DFT (r2SCAN) predicts that Lu5Si5O17 in P1 has a formation energy per atom of -3.4 eV/atom.
r2SCAN+rVV10 predicts that KTiW3Si8N16 in P-6m2 has a formation energy per atom of -1.2 eV/atom.
r2SCAN+rVV10 gives SrLa2Cu2ZnTe3Se3 in Cm a formation energy per atom of -1.3 eV/atom.
DFT (r2SCAN) gives CaSe (calcium monoselenide) in P63/mmc a formation energy per atom of -2.2 eV/atom. When CaSe (Fm-3m) is measured, the formation enthalpy is -368.2 kJ/mol (single crystal, 298 K).
DFT (r2SCAN) gives Zn13Ga2O16 in I4/mmm a formation energy per atom of -1.6 eV/atom.
r2SCAN+rVV10 gives RbLiBa2Th4CO3F12 in Cmme a formation energy per atom of -3.9 eV/atom.
DFT (r2SCAN) gives W4SiB4 in Immm a formation energy per atom of -0.2 eV/atom.
r2SCAN+rVV10 predicts that GdIn17SiSe8S9 in R3m has a formation energy per atom of -0.5 eV/atom.
DFT (r2SCAN) gives Lu2ScSiC in Cmcm a formation energy per atom of -0.7 eV/atom.
DFT (r2SCAN) predicts that TiCuAg2 in P4/nmm has a formation energy per atom of 0.0 eV/atom.
DFT (r2SCAN) gives Ba7Sr6Hg(O2)14 in P-1 a formation energy per atom of -1.9 eV/atom.
r2SCANh predicts that FeSi-type ruthenium monosilicide has a formation energy per atom of -0.8 eV/atom. Experiment gives RuSi (phase not stated) a formation enthalpy of -84.5 kJ/mol (298 K).
DFT (r2SCAN) gives Sr2AuO3 in C2/m a formation energy per atom of -2.1 eV/atom.
DFT (r2SCAN) predicts that LuBO3 (lutetium orthoborate) in Pnma has a formation energy per atom of -3.3 eV/atom.
DFT (r2SCAN) predicts that Cs4KTiWO3F9 in Pm has a formation energy per atom of -3.1 eV/atom.
DFT (r2SCAN) predicts that half-Heusler MnRhSb has a formation energy per atom of -0.5 eV/atom.